DFT results

hybrid DFT (HSE06) predicts that the point defect Ti_{i} in ordered GeSe0.25S0.75 in P-1 (alloy with an ordered atomic arrangement) (remark: this charge state isn't settled) has a distance between Ti and its nearest neighbor S in the +3 charge state of 2.37 Å, a distance between Ti and its nearest neighbor S in the +1 charge state of 2.38 Å, a distance between Ti and its nearest neighbor S in the -1 charge state of 2.41 Å and a distance between Ti and its nearest neighbor S in the -2 charge state of 2.52 Å.